DFT-HSE06 predicts that the point defect As(Mg) in ordered Mg₀.₂₅Zn₀.₇₅Se (space group P4̄3m) (an ordered alloy) has a distance from the As atom to its nearest neighbour, Zn (charge -1) of 2.47 Å and a displacement of the As atom from the lattice site (charge -1) of 0.80 Å.